[SevenNet-l3i5 (machine-learned potential)] Nb3Al5 (space group Pmmm), In substituting for Al (site 1 of 4), 1 in 20: substitution energy = 0.71 eV
[AM05] anatase-type ZrO₂(100) slab, 10.1 Å thin film: ionization potential = 6.35 eV
[DFT (PBE)] tetragonal intermetallic LaAl₄ (space group I4/mmm, No. 139): calculated band gap = 0.00 eV
[rigid-ion Morse (force field)] ZnSiO3 (space group C2/m), (100) surface, 5.9 Å film (remark: doubtful: the reference from which the result counts may be unsound): surface energy = 0.61 J/m²